First-principles data

Compound & System & Functional & Remark & Nuclear quadrupole coupling constant C_Q of ⁷¹Ga [MHz] \\
\hline
low-density a-InGaZnO$_{4}$ (ρ = 4.75 g/cm³) & Ga atom (bonded to 4 O at 1.84 to 1.93 Å), pristine, quenched model 2 & HSE06 on r2SCAN geometries & such values missed their lab check; a learned potential made the glass & 36.1 \\